Computed values

When a (110)-oriented surface of anatase-type tin dioxide (4.3 Å thick) is calculated with HSE06@PBE, the calculated minimum vertical band gap is 2.913 eV. Experiment gives bulk SnO2 (rutile, P42/mnm) a band gap of 3.5 eV.